Computed values

formula; case; method; remark; N_broken (back bonds, per cell)
low-quartz SiO2(0001), initially bare with surface Si-O-Si linkages, after 3.5 O per square nanometer are each substituted with 2 F; 1.44 nm² slab cell; r²SCAN+rVV10; a rebuilt layer, which a real surface needn't reach; 14